DFT-r2SCAN gives an O atom (bonded to 3 In; 3.00 Å from the defect) at an O vacancy with one H 3.7 Å away (charge -1; as H on metal; the missing O was bonded to 2 In and 1 Ga; the metals nearest to the vacant site are In at 2.0 Å, In at 2.0 Å, In at 3.4 Å, In at 3.4 Å and In at 3.5 Å) in amorphous In-Ga oxide (In:Ga = 3:1) (remark: not checked against measurements; a learned potential made the glass; metals trap two of the electrons, and in HSE06 such forms are almost never as stable as charge +1; without the cell's charged background, about 0.2 eV higher per unit of positive charge; with the core hole its sign may differ) an O 1s XPS binding energy shift (initial-state approximation) referenced to the mean of all O sites in the defect-free film of -0.12 eV and an O 1s binding energy shift in the initial-state approximation, relative to the same atom without the defect of -0.02 eV. transition-state theory on r2SCAN+rVV10 predicts that the reaction Si-O + HBr → Si-Br + H-O of one molecule with one Si-O bond in FSG (SiOF) with 7 at.% F (modeled as Si36F8O68) (at one 1.59 Å bond picked as typical, with the attacked Si bonded to 1 F and 3 O, and the leaving O to 2 Si at an angle of 153° to the bond) (remark: not checked against measurements; the glass is a bond-switching model; may be several orders of magnitude too high; the attacked bond doesn't fully break; no tunnelling or back reaction) has a log10(k/s⁻¹) at 25 °C, with the molecule already next to the bond of -21.3 and a log₁₀ k_eff (effective rate per bond in s⁻¹, equilibrium with 1 bar gas, 25 °C) of -25.0.